Calculated properties

1. (101) surface of α-cristobalite SiO₂ with a single-silanol density of 4.9 nm⁻², etch step (*O)3Si(SH) + HCl(g) → (*O)3SiCl + H2S(g) (HCl replacing SH), A_cell = 1.63 nm²: HSE06-D3(BJ)//r²SCAN+rVV10 with a CCSD(T) cluster correction (remark: not checked against measurements) reactant adsorption energy (negative if bound) -0.44 eV
2. Ta (P42/mnm), C trapped at a vacancy, the lowest of the inequivalent Ta sites: RPBE on rescaled r²SCAN geometries (remark: not checked against measurements; includes the vacancy's move to another kind of site) log₁₀ cv for 50% C trapping at 100 °C (cv in vacancies per host atom) -5.4, log₁₀ cv for 50% C trapping at 400 °C (cv in vacancies per host atom) -3.2, log₁₀ cv for 50% C trapping at 800 °C (cv in vacancies per host atom) -2.1
3. Zr atom inserted into amorphous ZrB₂, starting positions at the largest voids, after relaxation, mean over sites: PBEsol on r²SCAN geometries (remark: not checked against measurements; a learned potential made the glass; the glass settled further at some sites) solution energy relative to bulk Zr 0.42 eV
4. encounter complex for gas-phase conversion of GaF₃ and SiH(CH₃)₃ into GaHF₂ and SiF(CH₃)₃ by ligand exchange, calculated as a singlet: PBE0-D3(BJ)//ωB97X-D3(BJ) (remark: not checked against measurements) ΔH(298 K) relative to separated reactants -70.9 kJ/mol
5. m-O₂Zr, defect pair of Nb at the Zr position and F at an interstitial site, charge -2, spin 1, about C1 symmetry, nucleus: O with 3 Zr at 2.14 to 2.22 Å and 1 Nb at 2.22 Å, 2.22 Å from the atom with the most spin: hybrid DFT (HSE06) ¹⁷O hyperfine coupling (Axx + Ayy + Azz)/3 1.68 MHz, ¹⁷O dipolar hyperfine coupling T (A∥ = a_iso + 2T) 1.46 MHz, eQV_zz/h at the ¹⁷O nucleus -0.78 MHz, η 0.55, spin density integrated over the atom's Voronoi cell 0.058 electrons, PAW-sphere p spin population of the atom 0.010 electrons
6. interstitial O atom near the interface of a HfO₂ layer on Ge(001), 0.5 Å into the Ge from interface 1, the upper (001) face of Ge against HfO2, bonded to 2 Ge at charge +2, bonded to 1 Ge + 1 Hf at charge -2: hybrid DFT (HSE06) (remark: one site in one model; one charge is only metastable; includes a wider rearrangement of the stack; not converged with the cell's size; this method missed its lab check) defect level (+2/+1) above EV of germanium 0.72 eV, EC − Et (+2/+1, Ge) -0.05 eV, thermodynamic transition level ε(+2/+1) relative to the valence band maximum of amorphous HfO₂ 2.60 eV, (+2/+1) charge transition level below the CBM of amorphous HfO₂ 2.95 eV, defect level (+1/0) above EV of germanium -0.03 eV, EC − Et (+1/0, Ge) 0.70 eV
7. SiH₂I₂ + GeH₃ → SiH₂I + GeH₃I (abstraction, gas phase): PBE0-D3(BJ)//ωB97X-D3(BJ) (remark: the same calculation in ωB97M-V missed its lab check on activation energies; the saddle lies below the separated products) Δ‡H at 298 K (doublet PES, referenced to separated reactants) 5.7 kJ/mol
8. amorphous In-Ga-Zn oxide (In:Ga:Zn = 1:3:2), In atom (neighbours O at 2.07, 2.07, 2.16, 2.18 and 2.26 Å; nearest metal Ga at 2.89 Å; 5.34 Å from the defect) at an O vacancy holding one H (charge 0; as H on metal; the missing O was bonded to 2 Ga and 1 Zn; nearest metals Ga at 2.0 Å, Zn at 2.0 Å, Ga at 2.1 Å, Ga at 3.4 Å and Zn at 3.9 Å): HSE06 on r²SCAN geometries (remark: not checked against measurements; a learned potential made the glass; this method's Ga and In couplings were 30 to 70% too small in two measured radicals; the isotropic part lacks core polarization; this form is never the stable one in HSE06) Fermi contact term for ¹¹⁵In 65.0 MHz, ¹¹⁵In hyperfine coupling tensor principal component (smallest in magnitude) 63.6 MHz, intermediate-magnitude principal value of the ¹¹⁵In hyperfine tensor 64.3 MHz, principal ¹¹⁵In hyperfine coupling constant of greatest magnitude 67.1 MHz
9. amorphous InGaZnO_x (In/Ga/Zn molar ratio 1/3/6), Zn atom (bonded to 4 O; 3.50 Å from the defect) at an O vacancy holding one H (charge -1; as H on metal; the missing O was bonded to 1 Ga and 3 Zn; nearest metals Zn at 1.5 Å, Ga at 1.7 Å, Zn at 2.0 Å, Zn at 2.3 Å and Ga at 3.4 Å): HSE06 on r²SCAN geometries (remark: such values missed their lab check; a learned potential made the glass; metals trap two of the electrons, and in HSE06 such forms are almost never as stable as charge +1) zinc-67 quadrupolar coupling C_Q 31.3 MHz
10. (111)-oriented platinum with a clean surface, etch step CF4(g) → CF3 (on 1 Pt) + F (on 1 Pt) (CF4 breaking its C-F bond), 1.07 nm² slab cell: r²SCAN+rVV10 (remark: its electronic state is in doubt) interatomic F-C distance in the activated complex (bond cleaved by the reaction) 2.32 angstrom, lower bound on the imaginary frequency of the first-order saddle point 144 1/cm
11. NH₃* → NH₂* + H* on Ru(0001) already carrying 11.8 × 10¹⁴ F adatoms/cm², slab cell with a surface area of 1.02 nm²: r²SCAN+rVV10//rev-vdW-DF2 (remark: the same calculation in rev-vdW-DF2 missed its lab check on clean surfaces' barriers; the barrier may be too high, as the path starts above the reactants' lowest state) ETS − EIS, with the adsorbed reactant as initial state 2.45 eV, reverse activation barrier from the separately adsorbed products 0.79 eV, transition-state level on the energy profile, with the gas-phase reactant as zero 0.24 eV, change in transition-state energy from the clean surface, with both energies relative to the gas 0.30 eV
12. NbN (P-6m2), Ag migration by the vacancy mechanism, on N's site, paired with a vacancy of N: PBEsol on r²SCAN geometries (remark: not checked against measurements; the host rearranges differently round the pair and the lone vacancy) solute–vacancy binding energy (positive = attractive) 0.81 eV
13. antipolar orthorhombic Pbca ZrO₂ with a gadolinium cation fraction of 12.5% and a compensating oxygen-vacancy concentration of 3.12% of O sites, in-plane lattice fixed to the polar phase's (001) plane at -2% biaxial strain, most stable orientation of this phase, one Zr₂₈Gd₄O₆₂ special quasirandom structure: DFT (r2SCAN) (remark: not checked against measurements) energy relative to the monoclinic film -14.8 meV per formula unit
14. amorphous-phase MgSiO₃, one triplet O2 molecule: r²SCAN+rVV10 (remark: not checked against measurements; a learned potential made the glass; the search can miss sites where the gas takes an electron or reacts) E_sol (most stable site, vs. free gas, < 0 if bound, median of 5 cells) -0.01 eV, E_sol + ΔZPE (lowest-energy site, free-gas reference, negative if bound, median of 5 cells) 0.04 eV
15. P-doped amorphous SiO2 (PSG) with eight Si atoms for every P atom (simulation cell Si₃₂P₄O₇₄), reaction Si-O + H2S → Si-SH + H-O of one molecule with one Si-O bond, pre-reaction complex, site: 1.63 Å Si–O bond selected for low product energy, Si coordinated by 4 O, leaving O by 2 Si, angle to the bond 137°: r²SCAN+rVV10 (remark: the glass is a bond-switching model) distance between the attacked Si and the leaving O 1.63 angstrom, distance from the molecule-derived S to the attacked Si site 4.51 angstrom, r(S_mol···H_transferred) 1.34 angstrom, distance between the leaving-group oxygen and the transferring hydrogen 4.11 angstrom
16. Ge dangling bond back-bonded to three Ge atoms near the GeO₂/Ge(001) interface, 1.5 Å into the Ge from interface 2, total charge -1, reaction: Ge-H → bare Ge + H in a nearby bond: HISS + transition-state theory with a kT/h prefactor (remark: one path at one site in one model; the bonds that change differ from those named; the products have a lower arrangement; not checked against measurements) log10 of the reverse-reaction rate per second with zero-point vibrational energy correction, 125 °C 10.3, log10 of the reverse-reaction rate per second with zero-point vibrational energy correction, 400 °C 11.6